Calculated properties

Crystal & Symmetry & System & Functional & Remark & Result \\
\hline
β-gallium(III) oxide & C2/m & As$_{\mathrm{O}}$, on the O site with 4 Ga neighbours at a mean 2.01 Å, net spin 0 μB at charge +5 and 1 μB at charge +4 & HISS & it has rearranged away from the named sites; the same atoms are lower as another defect; one charge is never the lowest (negative U); an unsure charge correction; such values missed their lab check & E$_{opt}$ (vertical), electron photoionization to the conduction band from charge +4 4.52 eV \\
m-hafnia & - & N$_{\mathrm{i}}$, net spin 0 μB at charge +1 and 1 μB at charge 0, in a metastable form at charge 0 & DFT-HSE06 & depends on the cell's size; such energies were too low in their lab check & E$_{opt}$ (vertical), electron photoionization to the conduction band from charge 0 1.13 eV \\
bixbyite indium(III) oxide & Ia$\bar{3}$ & Bi$_{\mathrm{In}}$, on the In site with 6 O neighbours at a mean 2.19 Å, net spin 1 μB at charge +1 and 0 μB at charge 0 & DFT-r2SCAN & such energies were too low in their lab check & E$_{opt}$ (vertical), electron photoionization to the conduction band from charge 0 1.18 eV \\
InGaZnO$_4$ (IGZO) & P2/m & W$_{\mathrm{In}}$, with its cations ordered, on the In site with 6 O neighbours at a mean 2.19 Å, net spin 1 μB at charge +2 and 2 μB at charge +1 & DD-r2SCAN & such values missed their lab check & E$_{opt}$ (vertical), electron photoionization to the conduction band from charge +1 2.02 eV; vertical emission energy for recombination of a valence band hole with the defect in charge state +1 2.06 eV \\